LAK on r2SCAN geometries gives an O atom (bonded to 3 Ga; 2.64 Å from the defect) at an O vacancy (charge +2; the missing O was bonded to 2 Ga and 1 Zn; nearest metals Zn at 1.9 Å, Ga at 2.5 Å, Ga at 2.8 Å, Ga at 2.8 Å and Ga at 3.2 Å) in gallium zinc oxide (amorphous, 2 Ga per 1 Zn) (remark: such values missed their lab check; a learned potential made the glass) a ¹⁷O quadrupole coupling constant (C_Q) of 6.19 MHz.
LAK on r2SCAN geometries predicts that an O atom (bonded to 2 Ga and 2 Zn; 3.29 Å from the defect) at interstitial H (charge +1; as a hydroxyl; nearest metals Zn at 2.5 Å, Zn at 2.5 Å, Zn at 2.5 Å, Zn at 2.8 Å and Zn at 2.8 Å) in amorphous Ga-Zn oxide (Ga:Zn = 1:2) (remark: such values missed their lab check; a learned potential made the glass) has a ¹⁷O quadrupole coupling constant (C_Q) of 2.08 MHz.
r2SCAN gives an O atom (bonded to 2 In, 1 Ga and 1 Zn; 2.91 Å from the defect) at an O vacancy with one H 2.1 Å away (charge -1; as H on metal; the missing O was bonded to 1 In, 1 Ga and 1 Zn; the metals nearest to the vacant site are Zn at 1.5 Å, Ga at 1.6 Å, In at 2.4 Å, Ga at 3.1 Å and Zn at 3.3 Å) in amorphous InGaZnO_x (In/Ga/Zn molar ratio 1/3/2) (remark: such values missed their lab check; a learned potential made the glass; the structure isn't a minimum in HSE06; metals trap two of the electrons, and in HSE06 such forms are almost never as stable as charge +1) a ¹⁷O quadrupole coupling constant (C_Q) of 2.49 MHz and an asymmetry ηQ of the quadrupole coupling tensor of 0.82.
r2SCAN gives an O atom (bonded to 3 In; 2.76 Å from the defect) at interstitial H (charge -1; as H on metal; nearest metals In at 1.7 Å, In at 2.7 Å, In at 2.9 Å, In at 3.3 Å and In at 3.4 Å) in indium gallium oxide (amorphous, 2 In per 1 Ga) (remark: such values missed their lab check; a learned potential made the glass; usually not the lowest form at this charge; includes a lasting rearrangement of the glass) a ¹⁷O quadrupole coupling constant (C_Q) of 4.47 MHz and an asymmetry ηQ of the quadrupole coupling tensor of 0.30.
HSE06 on r2SCAN geometries gives an O atom (bonded to 2 In and 1 Ga; 2.64 Å from the defect) at an O vacancy with one H 2.9 Å away (charge -1; as H on metal; the missing O was bonded to 2 In, 1 Ga and 1 Zn; the metals nearest to the vacant site are Ga at 1.4 Å, In at 2.0 Å, In at 2.2 Å, Zn at 2.4 Å and Ga at 3.2 Å) in amorphous In-Ga-Zn oxide (In:Ga:Zn = 3:1:1) (remark: such values missed their lab check; a learned potential made the glass; the structure isn't a minimum in HSE06; it may ionize in a larger cell; metals trap two of the electrons, and in HSE06 such forms are almost never as stable as charge +1) a ¹⁷O quadrupole coupling constant (C_Q) of 4.70 MHz.
LAK on r2SCAN geometries gives an O atom (bonded to 4 Zn; 2.70 Å from the defect) at an O vacancy holding one H (charge -1; as H on metal; the missing O was bonded to 4 Zn; nearest metals Zn at 1.6 Å, Zn at 1.8 Å, Zn at 1.8 Å, Zn at 2.5 Å and Zn at 3.4 Å) in gallium zinc oxide (amorphous, 1 Ga per 5 Zn) (remark: such values missed their lab check; a learned potential made the glass; metals trap two of the electrons, and in HSE06 such forms are almost never as stable as charge +1) a ¹⁷O quadrupole coupling constant (C_Q) of 1.68 MHz.
LAK on r2SCAN geometries gives an O atom (neighbours Zn at 1.88 Å (which has 3 O), Zn at 1.99 Å (4 O), In at 2.25 Å (6 O), In at 2.53 Å (5 O); 2.4 Å from the defect) at an O vacancy (charge +2; the missing O was bonded to 1 Ga and 3 Zn; nearest metals Zn at 2.1 Å, Zn at 2.3 Å, Ga at 2.9 Å, Zn at 2.9 Å and Zn at 3.4 Å) in amorphous InGaZnO_x (In/Ga/Zn molar ratio 1/1/2) (remark: such values missed their lab check; a learned potential made the glass) a ¹⁷O quadrupole coupling constant (C_Q) of 2.60 MHz and an asymmetry ηQ of the quadrupole coupling tensor of 0.52.
LAK on r2SCAN geometries predicts that an O atom (bonded to 2 In and 2 Ga; 3.93 Å from the defect) at an O vacancy holding one H (charge +1; as H on metal; the missing O was bonded to 4 In; nearest metals In at 2.0 Å, In at 2.2 Å, In at 2.4 Å, In at 2.6 Å and In at 3.3 Å) in amorphous In-Ga oxide (In:Ga = 3:1) (remark: such values missed their lab check; a learned potential made the glass) has a ¹⁷O quadrupole coupling constant (C_Q) of 3.22 MHz.
r2SCAN gives an O atom (bonded to 3 In and 1 Zn; 2.66 Å from the defect) at interstitial H (charge +1; as a hydroxyl; nearest metals Zn at 2.3 Å, In at 2.6 Å, In at 2.7 Å, In at 2.7 Å and In at 2.8 Å) in indium zinc oxide (amorphous, 2 In per 1 Zn) (remark: such values missed their lab check; a learned potential made the glass; the structure isn't a minimum in HSE06) a ¹⁷O quadrupole coupling constant (C_Q) of 2.00 MHz and an asymmetry ηQ of the quadrupole coupling tensor of 0.29.
r2SCAN predicts that an O atom (bonded to 2 Ga and 1 Zn; 2.87 Å from the defect) at interstitial H (charge +1; as a hydroxyl; nearest metals Ga at 2.4 Å, Zn at 2.4 Å, Ga at 3.0 Å, Zn at 3.1 Å and Zn at 3.5 Å) in gallium zinc oxide (amorphous, 1 Ga per 1 Zn) (remark: such values missed their lab check; a learned potential made the glass) has a ¹⁷O quadrupole coupling constant (C_Q) of 5.26 MHz and an asymmetry ηQ of the quadrupole coupling tensor of 0.64.
r2SCAN gives an O atom (bonded to 1 In and 2 Ga; 2.52 Å from the defect) at an O vacancy holding one H (charge -1; as H on metal; the missing O was bonded to 1 In and 2 Ga; nearest metals In at 1.7 Å, Ga at 1.9 Å, Ga at 1.9 Å, Ga at 3.2 Å and Ga at 3.6 Å) in amorphous InGaZnO_x (In/Ga/Zn molar ratio 1/4/1) (remark: such values missed their lab check; a learned potential made the glass; metals trap two of the electrons, and in HSE06 such forms are almost never as stable as charge +1; the sign means little, as η is near 1) a ¹⁷O quadrupole coupling constant (C_Q) of -4.33 MHz and an asymmetry ηQ of the quadrupole coupling tensor of 1.
LAK on r2SCAN geometries predicts that an O atom (bonded to 2 In and 2 Zn; 3.59 Å from the defect) at an O vacancy (charge +2; the missing O was bonded to 2 In and 1 Zn; nearest metals In at 1.7 Å, In at 2.4 Å, Zn at 2.8 Å, Ga at 3.1 Å and Zn at 3.5 Å) in amorphous InGaZnO_x (In/Ga/Zn molar ratio 2/1/2) (remark: such values missed their lab check; a learned potential made the glass; the sign means little, as η is near 1) has a ¹⁷O quadrupole coupling constant (C_Q) of 2.81 MHz.
r2SCAN predicts that an O atom (bonded to 1 In and 2 Ga; 3.14 Å from the defect) at an O vacancy with two H 4.0 and 5.8 Å away (charge +2; as one H on metal and a hydroxyl; the missing O was bonded to 3 Ga; the metals nearest to the vacant site are Ga at 2.1 Å, Ga at 2.2 Å, Ga at 2.6 Å, Ga at 2.8 Å and Ga at 3.0 Å) in indium gallium oxide (amorphous, 1 In per 5 Ga) (remark: such values missed their lab check; a learned potential made the glass; includes a lasting rearrangement of the glass) has a ¹⁷O quadrupole coupling constant (C_Q) of 5.58 MHz and an asymmetry ηQ of the quadrupole coupling tensor of 0.28.
HSE06 on r2SCAN geometries predicts that an O atom (bonded to 4 Zn; 2.60 Å from the defect) at interstitial H (charge -1; as H on metal; nearest metals Zn at 1.7 Å, Ga at 1.9 Å, Zn at 2.1 Å, Ga at 2.4 Å and Zn at 2.9 Å) in amorphous InGaZnO_x (In/Ga/Zn molar ratio 1/3/6) (remark: such values missed their lab check; a learned potential made the glass; usually not the lowest form at this charge) has a ¹⁷O quadrupole coupling constant (C_Q) of 1.47 MHz.
LAK on r2SCAN geometries gives an O atom (bonded to 3 Ga; 2.54 Å from the defect) at an O vacancy holding one H (charge -1; as H on metal; the missing O was bonded to 3 Ga; nearest metals Ga at 1.5 Å, Ga at 1.8 Å, Ga at 2.2 Å, Ga at 3.3 Å and Ga at 3.4 Å) in amorphous Ga2O3 (remark: such values missed their lab check; a learned potential made the glass; metals trap two of the electrons) a ¹⁷O quadrupole coupling constant (C_Q) of 6.00 MHz.
LAK on r2SCAN geometries gives an O atom (neighbours In at 2.07 Å (which has 5 O), In at 2.12 Å (4 O), In at 2.16 Å (5 O); 2.63 Å from the defect) at interstitial H (charge -1; as H on metal; nearest metals Ga at 1.6 Å, In at 2.1 Å, In at 2.9 Å, Zn at 3.4 Å and Ga at 3.7 Å) in amorphous InGaZnO_x (In/Ga/Zn molar ratio 2/1/3) (remark: such values missed their lab check; a learned potential made the glass; usually not the lowest form at this charge; includes a lasting rearrangement of the glass) a ¹⁷O quadrupole coupling constant (C_Q) of 5.09 MHz and an asymmetry ηQ of the quadrupole coupling tensor of 0.63.